Calculated properties

CCSD(T)//ωB97X-D3(BJ) predicts that the gas-phase dissociation SiHMe → SiH + CH3 (remark: not checked against measurements) has a BDE at 0 K of 3.10 eV. r²SCAN ΔSCF gives an In atom (with a share of the trapped electrons; neighbours O at 2.15, 2.23, 2.31, 2.48, 2.56 and 2.58 Å; nearest metal In at 2.87 Å; 3.04 Å from the defect) at interstitial H (charge -1; as a hydroxyl; nearest metals In at 2.7 Å, In at 2.7 Å, Ga at 2.9 Å, In at 3.0 Å and In at 3.0 Å) in amorphous InGaO_x (In/Ga = 1/1) (remark: not checked against measurements; a learned potential made the glass; metals trap two of the electrons, and in HSE06 such forms are almost never as stable as charge +1; without the cell's charged background, about 0.2 eV higher per unit of positive charge) an In 3d core-level binding energy shift relative to the In average in the defect-free film of -0.39 eV. r²SCAN on r²SCAN+rVV10 geometries predicts that an O atom (bonded to C, and to Al of the surface) of intact adsorbed HCOOH on a-Al₂O₃ functionalized with OH at 7.2 groups/nm² (coverage 0.90 per nm²) (remark: one small patch, and a learned potential made the glass; the surface is metastable, as it has a lower form; at best metastable, as a reacted form is lower) has a Bader effective charge of oxygen in the ground state of -1.28 e, an O Bader charge (core-hole state, incl. hole charge) of -0.73 e and an extra electrons in the adsorbate's Bader volumes with the core hole relative to the ground state (overestimate of charge transfer) of 0.12. binary-encounter-Bethe (BEB) theory on Hartree-Fock orbitals with an ωB97M-V threshold predicts that gaseous SiHF2 (name: difluorosilyl radical) has a peak electron-impact total ionization cross section (TICS) of 4.78 Å². ωB97M-V//PBE0-D3(BJ) gives the gas-phase reaction Ru(EtCp)2 → Ru(EtCp) + EtCp (remark: not checked against measurements; unsure, as CCSD(T) disagrees) a reaction enthalpy for bond cleavage at 298 K of 577.3 kJ mol⁻¹, a reaction free energy at 298 K and 1 bar of 506 kJ mol⁻¹, a reaction free energy at 500 K and 1 bar of 456 kJ mol⁻¹ and a reaction free energy at 700 K and 1 bar of 407 kJ mol⁻¹. transition-state theory on HSE06-D3(BJ)//r²SCAN+rVV10 predicts that the reaction O-[C3H9Si]* + Ru(EtCp)2 → O-Ru(EtCp)* + [C3H9Si]EtCp (Ru(EtCp)2 = bis(ethylcyclopentadienyl)ruthenium) at a full inhibitor layer of (dimethylamino)trimethylsilane (bound by SiMe3(NMe2) + H* → SiC3H9* + C2H7N; 3.4 per nm²) on amorphous InGaZnO₄ with 6.9 OH per 100 Å² of surface (1.16 nm² cell, gas at 10 Pa) (remark: not checked against measurements; crowded by its periodic images; from a constrained structure, not a true saddle; one patch of a glass that a learned potential made; the final products' energy is unknown; the slab has a lower form; with estimated vibrations) has a log10 of the net rate per site in s⁻¹ at 150 °C, ignoring competing reactions of -72.6, a log10 of the net rate per site in s⁻¹ at 250 °C, ignoring competing reactions of -59.0 and a log10 of the net rate per site in s⁻¹ at 350 °C, ignoring competing reactions of -49.8. PBEsol + Landauer transport predicts that interstitial O at the Σ9 (221)[1-10] symmetric tilt grain boundary in CsCl-type NiAl (1.35 solute atoms per nm²) (remark: the same calculation in r2SCAN missed its lab check on pure metals' clean boundaries; a lower structure may exist; may not be converged) has an additional specific resistance due to the solute of 0.040 fΩ m², an AR of 1.10 fΩ m², a mean reflection coefficient for electrons of 54.0 % and a Landauer conductance per unit area of 0.4898 ×10¹⁵ S/m². r²SCAN+rVV10 gives a single Cu adatom on Ag-substituted W(110) (Ag in 1/4 of the top layer) (remark: the added element's arrangement is assumed) an energy change upon incorporation by exchange with a surface atom of -0.526 eV. LAK + Boltzmann transport with a constant relaxation time predicts that Pd2As [Cmc21] (r2SCAN structure, axes a < c < b) (remark: the same calculation in r2SCAN missed its lab check on Hall coefficients for a constant mean free path) has a normal Hall coefficient at 295 K (low field along a, negative for n-type conduction) of -13.0 ×10⁻¹⁰ m³/C, an ordinary R_H at 295 K (H ∥ b, low-field limit, negative if electron-like) of 1.70 ×10⁻¹⁰ m³/C, a low-field ordinary Hall coefficient R_H at 295 K for B ∥ c of 1.33 ×10⁻¹⁰ m³/C and a directionally averaged low-field Hall coefficient R_0 at T = 295 K of -3.31 ×10⁻¹⁰ m³/C. DFT (r2SCAN) gives a Zn atom (bonded to 4 O; to 3 O without the defect; 2.64 Å from the defect) at an O vacancy (charge +2; the missing O was bonded to 2 In and 1 Zn; nearest metals In at 2.5 Å, In at 2.5 Å, Zn at 2.6 Å, Ga at 2.7 Å and Ga at 3.4 Å) in a-In–Ga–Zn–O with cation ratio In:Ga:Zn = 2:1:1 (remark: such values missed their lab check; a learned potential made the glass) a ⁶⁷Zn NQCC (C_Q) of 22.4 MHz and an EFG asymmetry parameter η of 0.46. RPBE gives the stack of fcc copper (111) topped by B20-phase PdAl (001) (listed from the bottom up, matched at 17:4 surface cells, strained by up to 1.7%, each crystal's close-packed rows turned from the last one's by 5°) (remark: the same calculation in r2SCAN missed its lab check; an idealized interface) a work of adhesion between lower Cu and upper PdAl of 1.68 J/m2. DFT (PBEsol) gives polar orthorhombic (Pca21) Hf0.5Zr0.5O2 with Gd on 12.5% of the cation sites and Ta on 12.5% of the cation sites (stress-free, one quasi-random Hf12Zr12Gd4Ta4O64 cell, uniform polarization reversal with the polar and spacer layers swapping roles) (remark: not checked against measurements) a total energy change on polarization reversal with the dopant configuration frozen of -9.8 meV per formula unit and a switched charge density along c divided by two (P_s) of 52.9 μC cm⁻². optB88-vdW//rev-vdW-DF2 predicts that the reaction Ir(C2H4)(Cp)* → Ir(C2H4)* + (Cp)* on Al/Ir-terminated IrAl(110) (remark: the same calculation in rev-vdW-DF2 missed its lab check) has an activation barrier relative to the adsorbed reactant of 0.77 eV. DFT (PBEsol) predicts that wurtzite Al0.67Sc0.33N with La on 16.7% of the cation sites ((0001) film at 0% biaxial strain, one quasi-random Al24Sc16La8N48 cell, uniform polarization reversal through the layered hexagonal structure) (remark: not checked against measurements) has a transition-state energy for polarization switching, relative to the initial polar state of 217.0 meV per formula unit, a total energy change on polarization reversal with the dopant configuration frozen of 1.9 meV per formula unit and a switched charge density along c divided by two (P_s) of 93.6 μC cm⁻². r²SCAN + dilute-defect thermodynamics predicts that a Mo interstitial in Mo₅Si₃ [I4/mcm, no. 140] (having pushed one Si off its site) (remark: not checked against measurements) has an effective defect formation energy in the stoichiometric compound at low temperature of 5.73 eV. hybrid DFT (HSE06) predicts that free-standing 2H-MoTe₂ monolayer with N replacing one Te atom and a neighbouring Te atom missing from the same plane has a maximum stable defect charge q_max of 0.00 e and a most negative stable charge state of -1 e. rev-vdW-DF2 gives PH adsorbed on Ru(0001) a shortest adsorbate-to-substrate P–Ru bond distance of 2.30 Å and an internal P-H bond length of the adsorbate of 1.43 Å. DFT (r2SCAN) gives Mg on the Si site in 4H-SiC (4H polytype, charge -2, C3v symmetry, local vibrational mode: the 2nd highest of 4, mostly of atoms other than the defect's Mg, 2-fold degenerate, in a phonon gap) (remark: its lab check passed, but had no case like this) a Δω_harm (²⁴Mg → ²⁶Mg at the defect Mg) of -1.1 cm⁻¹. r²SCAN+rVV10 gives a freestanding HfO₂ membrane with (010) faces and 6 cation layers, derived from the monoclinic P21/c polymorph (with 2 HCl taken up on each face per 26 Å² cell) (remark: not checked against measurements) a mean metal–ligand bond distance ⟨d⟩ in metal layer 1 numbered from the surface and averaged over the two faces of 2.195 Å, a mean metal–ligand bond distance ⟨d⟩ in metal layer 2 numbered from the surface and averaged over the two faces of 2.129 Å and a mean metal–ligand bond distance ⟨d⟩ in metal layer 3 numbered from the surface and averaged over the two faces of 2.126 Å. r²SCAN on r²SCAN+rVV10 geometries gives an unsupported 8-cation-layer ZrO₂ (100) slab cleaved from the tetragonal P42/nmc phase (indexed on a 3.6 × 3.6 × 5.2 Å cell, with 1 × (O added as a peroxide) on each face per 37 Å² cell) (remark: not checked against measurements) an E_rel of the parent crystal (reference: bulk monoclinic P21/c) of 79.8 meV per cation. harmonic transition-state theory on rev-vdW-DF2 predicts that the CHCHC_ads → C₂H₂_ads + C_ads step on Si-terminated TiSi₂(111) with the C54 structure (remark: this method missed its lab check on barriers; the saddle has no imaginary mode on a rigid slab) has a log10 k_fwd (s⁻¹) at 200 °C of 0.8, a log10 k_fwd (s⁻¹) at 300 °C of 3.0 and a log10 k_fwd (s⁻¹) at 400 °C of 4.5. DFT-LDA predicts that tetragonal (P42/nmc) HfO₂:Gd with Gd at a cation-site fraction of 6.25% and compensating V_O at an O-site fraction of 1.56% (clamped to the polar phase's (001) plane at -1% biaxial strain, in its own lowest orientation, one quasi-random Hf30Gd2O63 cell) (remark: not checked against measurements) has an ε_∞ (mean) of 5.16. HSE06 on r²SCAN geometries predicts that an O atom (bonded to 1 In and 3 Zn; 3.93 Å from the defect) at interstitial H (charge +1; as a hydroxyl; nearest metals Zn at 2.5 Å, Zn at 2.5 Å, Zn at 2.5 Å, In at 2.6 Å and In at 2.7 Å) in amorphous In-Ga-Zn oxide (In:Ga:Zn = 2:1:2) (remark: such values missed their lab check; a learned potential made the glass; the structure isn't a minimum in HSE06) has an oxygen-17 quadrupolar coupling C_Q of -2.90 MHz. ωB97X-D3(BJ) predicts that the gas-phase protolysis ZnCl2 + HN(CH3)2 → Zn(N(CH3)2)Cl + HCl has a newly formed Zn–N bond distance in product 1 of 1.80 Å, a Mayer bond order of the new Zn-N bond in the first product of 1.05, a Hirshfeld partial charge on the Zn atom of the first product of 0.55 e, a new H–Cl bond length in the second product of 1.28 Å and a Mayer bond index for the H-Cl bond formed in the second product of 0.99.